Calculated properties

1. BaPbTi2O6 (I4mm, #107): PBEsol+U (remark: doubtful: it includes the strain energy of another functional's geometry) formation energy referenced to the P4mm phases of BaTiO3 and PbTiO3 20.11 meV per atom